Compound  Case  Method  Remark  ¹⁷O QCC (C_Q) [MHz]
InGaZnO4 (amorphous, quench rate = 3 K/ps)  O atom (bonded to 1 In, 1 Ga and 2 Zn at 1.87 to 2.27 Å), undefected host, quenched structure no. 3  LAK on r²SCAN geometries  such values missed their lab check; a learned potential made the glass  2.18